Simulation summary

Task: estimate the PBEsol+SOC result for thulium orthovanadate (TmVO4) (I41/amd, #141).
Answer: magnetic moment per atom 0.30 μ_B/atom

Q: What does HSE06 give for a Br2O2Pb4S(010) slab (C2/m, #12) (8.1-Å-thick slab)?
A: The average distance from each atom to its closest neighbor is 2.431 Å, the vertical distance between the film's topmost and bottommost nuclei is 6.319 Å and the minimum distance between any two atoms is 2.135 Å.

Task: estimate the HSE06 result for the neutral B interstitial in Al6CuTi (P4/mmm, #123) (32-site supercell, all Δμ = 0 relative to the elemental phases) (remark: doubtful: it includes the strain energy of another functional's geometry).
Answer: formation enthalpy 0.77 eV

Q: What does r2SCAN give for a CoCuNi4(101) slab (P4/mmm, #123) (7.2-Å-thick slab)?
A: The magnetic moment per atom is 0.78 μ_B/atom.

Q: What does mBEEF give for a BGeNaO4(100) slab (I-4, #82) (9.6-Å-thick slab)?
A: The conduction band minimum below the vacuum level is 4.28 eV.

Q: What does TM give for Cd on the Mg site in AlIn2MgSr (I-4m2, #119) (sublattice concentration 1/5)?
A: The electronic density of states near the Fermi level (within about 0.4 eV) is 0.281 states/eV per atom.

Q: What does PBEsol give for Ge on the As site (site 2 of 3) in AlAs3Ga2 (C2, #5) (sublattice concentration 1/24)?
A: The theoretical maximum bandgap in the neighbourhood of the Fermi energy is 0.764 eV and the theoretical energy of the lowest unoccupied state relative to the highest occupied state is 0.000 eV.

Q: What does r2SCAN give for an AlGa2InO6(11-20) slab (R-3, #148) (10.3-Å-thick slab)?
A: The VBM depth below vacuum is 7.63 eV.

Task: estimate the BEEF-vdW result for Al4C4FeMnMo6 (Cm, #8).
Answer: magnetic moment per atom 0.17 μ_B/atom

Task: estimate the r²SCAN+D3(BJ) result for a neutral S monovacancy (site 1 of 3) in S3TeZr2 (C2/m, #12) (36-site supercell, all Δμ = 0 relative to the elemental phases).
Answer: formation enthalpy 3.92 eV

Task: estimate the HSE06 result for the (100) surface of TiGeO4 (I-4m2) (7.4 Å film).
Answer: conduction band minimum below the vacuum level 3.58 eV

Task: estimate the r²SCAN+rVV10 result for a CoY2Zn(110) slab (Fm-3m, #225) (4.8-Å-thick slab).
Answer: work function 3.02 eV

Task: estimate the PBEsol result for Nb on the Sc site (site 2 of 2) in As5GeSc8 (I-4, #82) (sublattice concentration 1/16).
Answer: ΔE_sub 1.14 eV

Q: What does SOGGA give for NiO6OsTl2 (Fm-3m, #225) (remark: not the ground state; doubtful: the moment doesn't fit the electron count, so bands are partly filled on this k-mesh)?
A: The largest single-site spin moment (m_max) is 1.590 Bohr magnetons.

Task: estimate the r2SCAN result for Pd5Au3 (Cmmm).
Answer: B0 173 GPa

Q: What does HISS give for a 2D sheet of Hf2S4Te2V (C2/m, #12) (1L)?
A: The theoretical band-gap energy is 0.00 eV.

Q: What does HSE06 give for a neutral Ru vacancy in YRuZn2 (I4/mmm) (32-atom cell, from the pure elements) (remark: doubtful: it includes the strain energy of another functional's geometry)?
A: The formation enthalpy is 1.35 eV.

Task: estimate the optB88-vdW result for a 2D sheet of Br3Pd (C2/m, #12) (1L) (remark: doubtful).
Answer: electronic density of states near the Fermi level (within about 0.2 eV) 1.903 states/eV per atom

Q: What does GW (G0W0 from r²SCAN) give for a neutral Se-on-Te antisite in Ge4Se3Te (Pm) (32-atom cell)?
A: The theoretical maximum bandgap in the neighbourhood of the Fermi energy is 1.169 eV and the theoretical energy of the lowest unoccupied state relative to the highest occupied state is 1.169 eV.

Task: estimate the HSE12s result for the (11-20) surface of Au2Cu3InSn6 (R-3) (11.2 Å film) (remark: doubtful: it includes the strain energy of another functional's geometry).
Answer: surface energy per unit area 0.57 J m-2

Task: estimate the PBEsol result for RuCoCu (P-3m1).
Answer: magnetic moment per atom 0.48 μ_B/atom

Task: estimate the HSE06 result for a Mo4TaW2(110) slab (I4mm, #107) (6.7-Å-thick slab).
Answer: theoretical band-gap energy 0.00 eV

Q: What does r2SCAN give for the (110) surface of La4SbSe2S (Imma) (9.1 Å film)?
A: The electronic density of states near the Fermi level (within about 0.2 eV) is 0.434 states/eV per atom.

Task: estimate the EAM (force field) result for Cu2Ni3Pd3Pt4 (I4/mmm, #139).
Answer: atomic volume 13.4 Å³ per atom